First-principles data

[DFT-HSE06] GaMoO4F(100) surface in P4/nmm, 6.8 Å film: calculated band gap = 5.11 eV
[BEEF-vdW] Co2AlSi in Fm-3m, (110) surface, 7.9 Å film: net magnetization = 0.00 μ_B/atom